Simulation summary

Calculations on Cs2SrPbCl6 (Fm-3m) with DFT-r2SCAN yield an electron effective mass of 0.61 electron masses. With DFT-PBEsol, we obtain for Lu$_2$B$_2$O$_4$SeS (Cm) an electron effective mass of 0.97 electron masses.